Computed values

Q: What does r²SCAN+rVV10 give for Cd4MnTeSe4 in I-4, #82?
A: The volume is 28.8 Å³ per atom.

Task: estimate the r²SCAN+rVV10 result for the (100) surface of HgCd7Te8 in F-43m.
Answer: surface energy 0.44 J/m²

Task: estimate the r2SCAN meta-GGA result for Ac2CuO4 in P4/nmm, #129.
Answer: largest atomic moment 0.50 μB and magnetisation 0.00 T

Task: estimate the DFT (PBEsol) result for Pt5Ge4 in I4/m, #87.
Answer: formation energy -0.32 eV per atom

Task: estimate the r2SCAN meta-GGA result for InBO2 in P4_1, #76.
Answer: volume 15.2 Å³ per atom

Q: What does r2SCAN meta-GGA give for Sc8RuPd5Cu2 in P4/nmm, #129?
A: The bulk modulus is 115 GPa.

Task: estimate the r²SCAN+rVV10 result for Ba3AuO4 in Pmma, #51.
Answer: density 7.39 g/cm³, energy above competing phases 23 meV/atom and cohesive energy 5.02 eV/atom

Q: What does r²SCAN+U give for Ca2NiIrO6 in P21/c?
A: The formation energy is -2.03 eV per atom.

Q: What does HSE06, as a correction to r²SCAN+rVV10 give for a Cs2PrTe2Br(01-12) slab in P-3m1, #164 (against: GaAs) (remark: 4f levels left out)?
A: The ionisation energy by HSE06 is 4.60 eV and the electron affinity by HSE06 is 2.41 eV.

Q: What does r2SCAN meta-GGA give for NaSr2(SO4)2(OH) in P3_121, #152?
A: The mean surface energy of the equilibrium shape is 0.41 J/m², the share of the equilibrium shape on its main form of face is 42 %, the flatness of the equilibrium shape is 1, the elongation of the equilibrium shape is 1.99, the sphericity of the equilibrium shape is 0.87 and the formation energy of a 5 nm particle is -2.150 eV per atom.

Q: What does r²SCAN+rVV10 give for In2SeS in P3m1, #156?
A: The binding energy of a hydrogen-like acceptor is 113.6 meV, the orbital radius of a hydrogen-like acceptor is 7.0 Å, the binding energy of a hydrogen-like donor is 35.1 meV, the orbital radius of a hydrogen-like donor is 22.2 Å and the static permittivity that screens a point charge is 9.3.

Task: estimate the r2SCAN meta-GGA result for HgSc2HfS6 in I4_1/amd, #141.
Answer: density 4.75 g/cm³, energy above competing phases 26 meV/atom and cohesive energy 4.93 eV/atom

Task: estimate the r2SCAN meta-GGA result for Ca5Y2O8 in C2/m, #12.
Answer: shear modulus 71 GPa and Young's modulus 175 GPa

Q: What does r2SCAN meta-GGA give for Ba6ZrO8 in Fm-3m, #225?
A: The shear modulus is 41 GPa and the Young's modulus is 106 GPa.

Task: estimate the r²SCAN+U result for MnHfO3 in R-3.
Answer: largest atomic moment 4.23 μB, magnetisation 0.00 T and lead of parallel spins over the best other order -12 meV per magnetic atom

Task: estimate the r²SCAN with the RPA's correction result for MgPt3 in Pm-3m, #221.
Answer: mean energy of a set of vacancies with the RPA's correction 1.71 eV

Q: What does HSE06 hybrid DFT give for Ga3BN4 in Cm?
A: The formation energy is -0.47 eV per atom.

Task: estimate the r2SCAN meta-GGA result for a SrLa3Cr2Ru2O12(010) slab in Pmc2_1, #26.
Answer: surface energy 1.46 J/m²

Q: What does r2SCAN meta-GGA give for Zr3AlGe2Si3 in Cmcm?
A: The magnetic moment is 0.00 μB per atom.

Q: What does r²SCAN+rVV10 give for BeNiO3 in R-3, #148?
A: The computed band gap is 1.62 eV.

Q: What does r2SCAN meta-GGA give for Nb3C2O2 in R-3m?
A: The shear modulus is 82 GPa and the Young's modulus is 197 GPa.

Q: What does r2SCAN meta-GGA give for a Nb3Mo2Si3C(21-30) slab in P6_3/mcm, #193?
A: The work function is 4.58 eV.

Task: estimate the r2SCAN meta-GGA result for Sc4Hg2C3 in P-3m1, #164 (nonmagnetic calculation).
Answer: formation energy -0.50 eV per atom

Task: estimate the RPBE result for a NbRh4Ga3(001) slab in P2_1/m, #11.
Answer: adsorption energy of H by RPBE -0.06 eV

Task: estimate the r2SCAN meta-GGA result for KPaHf2N4 in R3m, #160.
Answer: bulk modulus 147 GPa

Q: What does r2SCAN meta-GGA give for Ac2SnO in P3_121, #152?
A: The shear modulus is 18 GPa and the Young's modulus is 48 GPa.

Task: estimate the r²SCAN+rVV10 result for a KTlCS3(31-1) slab in Cc, #9.
Answer: surface energy 0.28 J/m²

Task: estimate the a learned potential, on a structure that the potential relaxed and DFT didn't result for Co10Ag14Ge3 in P-3, #147.
Answer: volume by a learned potential, on a structure that it relaxed and DFT didn't 14.47 Å³ per atom, formation energy by a learned potential, on a structure that it relaxed and DFT didn't 0.063 eV per atom and energy above rivals by a learned potential, on a structure that it relaxed and DFT didn't 121 meV per atom

Task: estimate the r2SCAN meta-GGA result for NiZn2 in Cmm2, #35.
Answer: volume 12.3 Å³ per atom

Task: estimate the r2SCAN meta-GGA result for AgMg8Hg7Te16 in P-4, #81.
Answer: bulk modulus 38 GPa

Q: What does r2SCAN meta-GGA give for Ni2IrGa3 in Cmmm, #65?
A: The magnetic moment is 0.00 μB per atom.

Q: What does DD-RSH-CAM with spin-orbit coupling give for Be5Sb2Te4 in I41/amd?
A: The computed band gap is 1.46 eV.